First-principles data

formula; space group; functional; remark; net magnetization [Bohr magnetons per atom]
Rh₆Zn₅Ga; #12; DFT-r2SCAN; -; 0.0
PaSc; #187; r2SCAN+rVV10; -; 0.0
EuRuB₄; #55; DFT-r2SCAN; -; 1.0
Ti₃Sb; #223; DFT-PBEsol; -; 0.0
HoCrO₄Br; #2; r2SCAN+U; 4f moments left out; 0.0
Ca₃HgO₄; #59; DFT-r2SCAN; -; 0.0
MgInGaO4; P4122; DFT-r2SCAN; -; 0.0
KCoO₂; #129; DFT-r2SCAN; the magnetic order is undecided; 0.0